First-principles data

* a regular Si-Si bond with added 2 H near the interface of SiO2 on Si(001) (model 2), 1.9 Å into the Si from interface 1: r2SCAN meta-GGA (remark: one site in one model; the defect moves or rebonds away from this site; not checked against measurements) binding energy (positive if bound) relative to 2 separate atoms of interstitial H 7.0 Å into the Si (Fermi level at the VBM of Si) 2.16 eV, binding energy (positive if bound) relative to 2 separate atoms of interstitial H 7.0 Å into the Si (Fermi level at mid-gap of Si) 2.92 eV, binding energy (positive if bound) relative to 2 separate atoms of interstitial H 7.0 Å into the Si (Fermi level at the CBM of Si) 2.82 eV